First-principles data

crystal, symmetry, functional, maximum long-time d-shell magnetic moment in the paramagnetic phase [μB], maximum instantaneous local moment of a d shell [μB]
NiO3Zn2, "P-3m1, #164", PBEsol+DMFT, 1.884, 1.913